Computed values

| formula | system | functional | remark | rigid dissociation energy for loss of neutral Cl (no atoms relaxed) [eV] |
|---|---|---|---|---|
| HCl-modified Si(100) (1.7 HCl nm⁻² added to the bare p(2×2) buckled-dimer surface) | recoil ejection of Cl from the surface, kick along the outward normal to the Cl atom, which has 1 Cl-Si bond to the surface and is outermost, 1.18 nm² cell at 0 K | PBEsol on r2SCAN geometries | the same calculation in r2SCAN missed its lab check on differences between elements' cohesive energies | 4.38 |